- monoclinic Ca2Ga2TeO8 (space group No. 12): r2SCAN density 4.81 g/cm³, energy above competing phases 49 meV/atom, cohesive energy 4.90 eV/atom
- monoclinic Zr4TeS11 (space group No. 6): r2SCAN+rVV10 density 4.00 g/cm³, energy above competing phases 81 meV/atom, cohesive energy 5.10 eV/atom